Calculated properties

ZrCo4Au in F-43m | HLE17 | N(E) within ~0.4 eV of EF 1.011 states/eV per atom | spin polarization near EF -66.81 % | maximum spin magnetic moment on a single atom 1.531 μB
MgCdSc3Ag in I4/mmm | r2SCAN | S-wave velocity of the polycrystalline material 2.806 km/s | θD from elastic constants 334.2 K